triclinic KC<sub>6</sub>O<sub>3</sub>NH<sub>2</sub>Cl<sub>2</sub> (No. 2) / r2SCAN + spin-orbit coupling / valence-band spin-splitting energy 0.00 meV / spin-splitting parameter α of the valence band 0.00 eV Å / conduction-band spin splitting Δ<sub>c</sub> 0.00 meV / spin-splitting parameter α of the conduction band 0.00 eV Å
orthorhombic magnesium tantalate (No. 60) / r2SCAN + spin-orbit coupling / valence-band spin-splitting energy 0.00 meV / spin-splitting parameter α of the valence band 0.00 eV Å / conduction-band spin splitting Δ<sub>c</sub> 0.00 meV / spin-splitting parameter α of the conduction band 0.00 eV Å